Within r2SCAN meta-GGA, substitutional Sn at the In site with added H near the interface between amorphous Al2O3 and bixbyite In2O3(001) (0.9 Å inside the bixbyite In2O3 layer, measured from interface 1) (remark: one site in one model; this method missed its lab check) is found to have an O–H bond length in charge state +2 of 1.035 Å, a harmonic O-H stretching-mode wavenumber (q = +2) of 2397 cm⁻¹, an anharmonic O-H stretch LVM frequency, charge state +2 of 1857 cm⁻¹, a harmonic vibrational frequency of the O-D stretch, charge +2 of 1745 cm⁻¹ and an anharmonic O-D stretch wavenumber at charge state +2 of 1436 cm⁻¹. (Fe_Ga + H) near the a-SiO2/a-InGaZnO4 interface (model 2) (a-InGaZnO4 side of interface 1, d = 4.1 Å) was studied in r2SCAN meta-GGA (remark: one site in one model; this method missed its lab check), where its O–H bond length in charge state +1 equals 0.977 Å, its harmonic O-H stretching-mode wavenumber (q = +1) equals 3474 cm⁻¹, its anharmonic O-H stretch LVM frequency, charge state +1 equals 3202 cm⁻¹, its harmonic vibrational frequency of the O-D stretch, charge +1 equals 2529 cm⁻¹ and its anharmonic O-D stretch wavenumber at charge state +1 equals 2386 cm⁻¹. Within r2SCAN meta-GGA, an O vacancy with added H and F near the interface of amorphous Al2O3 on amorphous InGaZnO4 (2.0 Å into the amorphous Al2O3 from interface 1) (remark: one site in one model; this method missed its lab check) is found to have an O–H bond length in charge state +2 of 0.971 Å, a harmonic O-H stretching-mode wavenumber (q = +2) of 3665 cm⁻¹, an anharmonic O-H stretch LVM frequency, charge state +2 of 3481 cm⁻¹, a harmonic vibrational frequency of the O-D stretch, charge +2 of 2668 cm⁻¹ and an anharmonic O-D stretch wavenumber at charge state +2 of 2570 cm⁻¹. substitutional Al on an Zn site with added H near the amorphous HfO2/amorphous InGaZn4O7 interface (a-InGaZn4O7 side of interface 1, d = 2.3 Å) was studied in r2SCAN meta-GGA (remark: one site in one model; this method missed its lab check), where its O–H bond length in charge state +2 equals 0.978 Å, its harmonic O-H stretching-mode wavenumber (q = +2) equals 3472 cm⁻¹, its anharmonic O-H stretch LVM frequency, charge state +2 equals 3231 cm⁻¹, its harmonic vibrational frequency of the O-D stretch, charge +2 equals 2528 cm⁻¹ and its anharmonic O-D stretch wavenumber at charge state +2 equals 2400 cm⁻¹. Within r2SCAN meta-GGA, Ti on In's site with added H near the interface of amorphous HfO2 on amorphous In2O3 (3.0 Å into the amorphous In2O3 from interface 1) (remark: one site in one model; this method missed its lab check) is found to have an O–H bond length in charge state +4 of 0.975 Å, a harmonic O-H stretching-mode wavenumber (q = +4) of 3586 cm⁻¹, an anharmonic O-H stretch LVM frequency, charge state +4 of 3381 cm⁻¹, a harmonic vibrational frequency of the O-D stretch, charge +4 of 2611 cm⁻¹ and an anharmonic O-D stretch wavenumber at charge state +4 of 2502 cm⁻¹. Within r2SCAN meta-GGA, O-deficient site (V_O) with 2 H added, close to the a-HfO2/a-InGa3Zn2O8 interface (a-HfO2 side of interface 1, d = 1.0 Å) (remark: one site in one model; the passivant doesn't stay bonded at the defect; this method missed its lab check) is found to have an O–H bond length in charge state +4 of 0.974 Å, a harmonic O-H stretching-mode wavenumber (q = +4) of 3578 cm⁻¹, an anharmonic O-H stretch LVM frequency, charge state +4 of 3353 cm⁻¹, a harmonic vibrational frequency of the O-D stretch, charge +4 of 2605 cm⁻¹ and an anharmonic O-D stretch wavenumber at charge state +4 of 2486 cm⁻¹.